First-principles data

Formula & Space group & System & Functional & Remark & Energy of formation [eV] \\
\hline
trigonal ordered W0.25Mo0.75N & P-3m1, #164 & V(Mo)⁰ defect (site 2 of 2), 32-atom supercell, referenced to the pure elements & GGA-PBE & - & -0.12 \\
InGaTe2 & R-3m & neutral In interstitial, 28-atom cell, from the pure elements & PW91 & doubtful: it includes the strain energy of another functional's geometry & 2.64 \\
trigonal B2NP & P3m1, #156 & V(B)⁰ defect (3-fold site), 36-atom supercell, referenced to the pure elements & GGA-PBEsol & - & 0.19 \\
hexagonal ZrWN2 & P-6m2, #187 & Zr(i)⁰ defect, 32-atom supercell, referenced to the pure elements & PET-MAD-S 1.6 (machine-learned potential) & - & 3.58 \\
NaAlSi2O6 jadeite & - & V(Si)⁰ defect, 40-atom supercell, referenced to the pure elements & GGA-PBEsol & - & 15.18 \\
beta-MnO2 & P42/mnm & neutral F interstitial, 24-atom cell, Mn-rich & r²SCAN+rVV10 & doubtful: it includes the strain energy of another functional's geometry & 3.44 \\
Li4MgHg2Ge & R3m & neutral Li-on-Hg antisite (14-fold site), 32-atom cell, from the pure elements & vdW-DF & doubtful: it includes the strain energy of another functional's geometry & 0.64 \\
monoclinic MgCd4STe4 & Cm, #8 & V(Te)⁰ defect (site 2 of 4), 30-atom supercell, referenced to the pure elements & SCAN & doubtful: it includes the strain energy of another functional's geometry & 2.91 \\
monoclinic SnSi2Ge3 & Cm, #8 & Sn(i)⁰ defect, 36-atom supercell, referenced to the pure elements & LDA & doubtful: it includes the strain energy of another functional's geometry & 3.39 \\
orthorhombic SiO2 & Ima2, #46 & V(Si)⁰ defect, 36-site supercell, μ_Si at the Si-rich limit & revPBE+D3(BJ) & doubtful: it includes the strain energy of another functional's geometry & 15.82 \\
hexagonal TiMo3N4 & P-6m2, #187 & V(Mo)⁰ defect (site 1 of 2), +1.5% biaxial (0001) strain, 32-atom supercell, elemental reference states & MACE-MPA-0 (machine-learned potential) & - & 1.01 \\
tetragonal AlGa2P3 & I-4m2, #119 & V(P)⁰ defect (next to 4 Ga), 30-atom supercell, referenced to the pure elements & r²SCAN & doubtful: it includes the strain energy of another functional's geometry & 4.05 \\
trigonal Cd6SSe3Te2 & P3m1, #156 & V(Te)⁰ defect (site 1 of 2), 36-atom supercell, referenced to the pure elements & r²SCAN & - & 2.37 \\
orthorhombic LiMg14Zr & Amm2, #38 & V(Mg)⁰ defect (site 1 of 7), 32-atom supercell, referenced to the pure elements & r²SCAN & - & 0.89 \\
trigonal Pb2CdS2Se & P-3m1, #164 & Pb(i)⁰ defect, 24-atom supercell, referenced to the pure elements & MACE-MPA-0 (machine-learned potential) & - & 2.25 \\
lacunar spinel GaNb4Se8 & - & Ga(Nb)⁰ defect, 26-atom supercell, referenced to the pure elements & GGA-PBE & - & 1.43 \\
tetragonal RuAl2 & I4/mmm, #139 & V(Ru)⁰ defect, (001) biaxial strain ε = -0.5%, 27-atom cell, Ru-rich limit & MACE-MPA-0 (machine-learned potential) & - & 2.61 \\
As2Te3 & - & neutral Te vacancy (site 2 of 2) in a sheet, 30-atom cell, Te-rich & GGA-PBEsol & doubtful: it relaxed to a cell whose proportions differ from the given one's by over 8% & 0.56 \\
TaWTe4 & P-6m2 & neutral Te interstitial, 24-atom cell, from the pure elements & PET-OMAD-S (machine-learned potential) & doubtful: it includes the strain energy of another functional's geometry & 2.55 \\
Ag2S & Cmcm & neutral Ag interstitial, under -1% of biaxial strain in the (001) plane, 24-atom cell, S-rich & r²SCAN+rVV10 & doubtful: it includes the strain energy of another functional's geometry & 1.18 \\
TiN & - & H(i)⁰ defect, 32-site supercell, μ_Ti at the Ti-rich limit & GGA-PBEsol & - & 2.28 \\
rhombohedral ordered AlTe0.5Se0.5 & R3m, #160 & V(Se)⁰ defect, 28-atom supercell, referenced to the pure elements & PBEsol+D3 & doubtful: it includes the strain energy of another functional's geometry & 3.74 \\
rhombohedral MgSnN2 & R3m, #160 & V(N)⁰ defect (next to 3 Mg and 1 Sn), 28-atom supercell, referenced to the pure elements & RPBE & doubtful: it includes the strain energy of another functional's geometry & 0.42 \\
rhombohedral ordered InP0.5As0.5 & R3m, #160 & V(P)⁰ defect, 28-atom supercell, referenced to the pure elements & PET-OMat-S (machine-learned potential) & - & 2.15 \\
NiAs-type SnCu & - & H(i)⁰ defect, 32-site supercell, μ_Cu at the Cu-rich limit & MACE-MPA-0 (machine-learned potential) & - & 0.58 \\
trigonal TaWSSe3 & P3m1, #156 & O(i)⁰ defect, 24-atom supercell, referenced to the pure elements & LDA & doubtful: it includes the strain energy of another functional's geometry & -1.84 \\
Mg3ZnO4 & Pm-3m & neutral Zn vacancy, 32-atom cell, from the pure elements & r²SCAN+D3(BJ) & doubtful: it includes the strain energy of another functional's geometry & 4.53 \\
SnGe3Si2N8 & Pm & neutral N-on-Ge antisite (site 2 of 3), 28-atom cell, from the pure elements & GGA-PBE & - & 7.62 \\
tetragonal TiSb2 & I4/mcm, #140 & V(Ti)⁰ defect, 24-site supercell, μ_Ti at the Ti-rich limit & SevenNet-0 (machine-learned potential) & - & 1.68 \\
trigonal HfMoN2 & P3, #143 & Mo(Hf)⁰ defect (6-fold site), 36-atom supercell, referenced to the pure elements & GGA-PBEsol & - & 3.48 \\
β-Si3N4 & - & V(Si)⁰ defect, 28-site supercell, μ_Si at the Si-rich limit & BLYP & doubtful: it includes the strain energy of another functional's geometry & 10.76 \\
rhombohedral MgInAlO4 & R3m, #160 & O(i)⁰ defect, 28-atom supercell, referenced to the pure elements & GGA-PBE & doubtful: it includes the strain energy of another functional's geometry & 2.17 \\